First-principles data

Calculations on CsSn2I5 (space group C2/m) with r²SCAN yield an optical dielectric constant of 7.36.
Calculations on CsNaSn2Sb2 (space group No. 6) with HSE yield a calculated band gap Eg of 0.82 eV.
Calculations on RaNiO(O2) (space group No. 36) with r2SCAN+U yield a heat of formation of -1.48 eV per atom.
Calculations on V2ZnC (space group No. 194) with r²SCAN yield a bulk modulus K of 176 GPa.
With r²SCAN, we obtain for a (0001) slab of ScAlTeO6 (space group No. 149) (remark: may be polar) an E_surf of 3.56 J/m².
Calculations on Ag2MgGeTe4 (space group I-4) with strained cells' levels (r2SCAN, without spin-orbit coupling) yield a hole deformation potential Ξh of 1.8 eV.
With r²SCAN, we obtain for Nd2Cd3Zn3Ge3 (space group No. 189) a heat of formation of -0.43 eV per atom.
With r²SCAN, we obtain for Li3Ag5Si4P8 (space group No. 3) a calculated density of 4.22 g cm⁻³, an E_compound − E_competing phases of 6 meV atom⁻¹ and an E_coh of 3.54 eV per atom.
With r2SCAN+rVV10, we obtain for TlNbI3Br2Cl (space group No. 1) a heat of formation of -0.85 eV per atom.
Calculations on BeCdAs4 (space group No. 7) (carriers: holes, per-atom: 0.1) with r²SCAN yield a r2SCAN Tc for p-type doping of 0.1 holes per atom of 7.6 K, a r2SCAN superconducting transition temperature from anisotropic theory with 0.1 holes per atom of 8.6 K, a λ (r2SCAN, 0.1 holes/atom) of 0.89 and an ω_log (r2SCAN, 0.1 holes/atom) of 12.1 meV.
With r2SCAN, with independent particles, we obtain for TiB12 (space group No. 225) a k (film, λ = 365 nm) of 2.13 and a film n at 365 nm of 3.15.
With r²SCAN, we obtain for Ba8Bi10O27 (space group No. 148) an atomic volume of 16.7 Å^3/atom.